Simulation summary

Q: What does r2SCAN with HSE06 band edges give for titanium diboride in contact with aluminum antimonide (001) (remark: this method failed a lab check: a barrier's change between two contacts on one III–V crystal; this method failed a lab check: a barrier's change between two nitrides or other such compounds on Si or Ge)?
A: The electron barrier is 0.88 eV and the hole barrier is 0.69 eV.

Task: estimate the a dielectric-dependent hybrid + SOC result for Ba0.5Pb0.5SnO3/Ba0.5Pb0.5ZrO3 on Ba0.5Pb0.5SnO3(001).
Answer: hole barrier from the first layer into the second -0.647 eV, calculated first layer's gap 3.025 eV and calculated second layer's gap 4.218 eV

Task: estimate the r2SCAN with HSE06 band edges result for Ca5Au3 on CdS(10-10) (remark: this method failed its lab check).
Answer: electron barrier -0.29 eV and hole barrier 2.46 eV

Task: estimate the r2SCAN+rVV10 with HSE06 band edges result for nickel oxide (100) on a calcium zirconate (010) substrate.
Answer: valence offset (film less substrate) 0.99 eV and conduction offset (film less substrate) -0.02 eV

Q: What does r2SCAN+rVV10 give for palladium monosilicide (011) on an YCuO₂(101̄0) substrate (remark: this method failed a lab check: work of separation)?
A: The work of separation is 1.58 J/m².

Q: What does r2SCAN+rVV10 give for yttrium oxyorthogermanate (201̄) on a gallium phosphide (110) substrate?
A: The work of separation is 0.91 J/m², the shortest distance across is 1.83 Å and the interface dipole is -0.70 eV.

Task: estimate the r2SCAN+rVV10 result for vanadium nitride (100) on a lithium cobalt oxide (101̄4) substrate.
Answer: shortest distance across 1.94 Å and interface dipole 0.46 eV

Q: What does r2SCAN+rVV10 give for palladium(001) on top of Nb-ended Nb₂AlC(0001) (211 MAX type) (remark: this method failed its lab check)?
A: The work of separation is 5.61 J/m², the work of adhesion (at most twice the metal's surface energy) is 4.20 J/m² and the contact angle is 0 degrees.

Q: What does r2SCAN+rVV10 give for antimony trisulfide (100) on a cubic zinc sulfide (110) substrate?
A: The work of separation is 0.30 J/m², the shortest distance across is 2.52 Å and the interface dipole is -0.77 eV.

Task: estimate the r2SCAN+rVV10 with HSE06 band edges result for Fm-3m Co2MnAl(111) on Fm-3m ThO2(111) (remark: this method failed a lab check: a barrier's change between two metals on one substrate).
Answer: electron barrier 2.00 eV and hole barrier 4.03 eV

Task: estimate the r2SCAN+rVV10 with HSE06 band edges result for ZrNi₃(101̄1) deposited on calcium molybdate (101) (remark: this method failed a lab check: a barrier's change between two metals on one substrate).
Answer: electron barrier 0.46 eV and hole barrier 4.36 eV

Q: What does r2SCAN+rVV10 with HSE06 band edges give for boron arsenide (110) on a platinum diphosphide (110) substrate?
A: The valence offset (film less substrate) is 0.63 eV and the conduction offset (film less substrate) is 0.63 eV.